Simulation summary

one nickel atom on an unsupported 1H-MoS2 monolayer with two neighbouring sulfur vacancies on the upper side; rev-vdW-DF2 on r2SCAN+rVV10 geometries (remark: the same calculation in r2SCAN+rVV10 missed its lab check; the top is a crossing of two electronic states); energy at the penetration transition state, referenced to the free atom -1.29 eV; energy of the penetration transition state referenced to the adatom on the pristine sheet 2.13 eV